According to DFT (r2SCAN), polar orthorhombic Hf₀.₅Zr₀.₅O₂ whose cation sites are 6.25% Y and 6.25% Ga, with 3.12% of the O sites vacant to compensate (cell relaxed to zero stress, single Hf₁₄Zr₁₄Y₂Ga₂O₆₂ SQS, all units switched together via the tetragonal structure) (remark: not checked against measurements; the tetragonal structure is distorted) has a polarisation switching barrier of 44.0 meV per formula unit, an energy offset of the reversed-polarization state from the starting state, without dopant migration of 39.1 meV per formula unit and a ferroelectric polarization Ps along c, half of the total reversal 2P_s of 38.9 μC/cm2. According to HSE06 on r2SCAN+rVV10 geometries, wurtzite AlN alloyed with Mg and Sn at 12.5% and 12.5% of the cation sites, respectively (zero stress, one Al₃₆Mg₆Sn₆N₄₈ SQS supercell, best unconstrained minimum-energy path found for switching 48 f.u.) (remark: not checked against measurements) has a polarisation switching barrier of 71.6 meV per formula unit. At the DFT (LDA) level, w-Al₀.₆₇Sc₀.₃₃N with 6.25% O on the anion sublattice and 2.08% compensating vacancies on the cation sublattice (zero stress, one Al₃₁Sc₁₆N₄₅O₃ SQS supercell, best unconstrained minimum-energy path found for switching 48 f.u.) (remark: not checked against measurements) shows a polarisation switching barrier of 58.2 meV per formula unit. According to DFT (LDA), vacancy-compensated Y-doped Pca2₁ Hf₀.₅Zr₀.₅O₂, Y on 6.25% of cation sites and vacancies on 1.56% of O sites (film orientation (111), biaxial strain +1%, one Hf₁₅Zr₁₅Y₂O₆₃ SQS, switching path: uniform, via tetragonal) (remark: not checked against measurements) has a polarisation switching barrier of 38.9 meV per formula unit, an energy offset of the reversed-polarization state from the starting state, without dopant migration of 12.4 meV per formula unit and a ferroelectric polarization Ps along c, half of the total reversal 2P_s of 49.2 μC/cm2.